DFT results

LaAcNi₂O₆ [R32, rhombohedral], double counting: fixed, kelvin: 600 by PBEsol+DMFT at 600 K with a fixed double counting, paramagnetic → theoretical paramagnetic-phase band gap from dynamical mean-field theory 0.0 eV, m*/m_band (DMFT) 2.5, DMFT electronic specific heat coefficient per formula unit 17.0 mJ/(mol K²), largest long-time local moment (z component, paramagnetic DMFT) 0.5 Bohr magnetons, largest DMFT instantaneous on-site magnetic moment (z component) 1.34 Bohr magnetons